ordered AgGaSe0.5S1.5 (space group C2) | PBEsol, with HSE06's band energies | ambipolar mobility 101 cm²/(V s)
zinc telluride (ZnTe) (space group F-43m) | PBEsol, with HSE06's band energies | ambipolar mobility 269 cm²/(V s)
cotunnite-type barium bromide chloride | PBEsol, with HSE06's band energies | ambipolar mobility 6.1 cm²/(V s)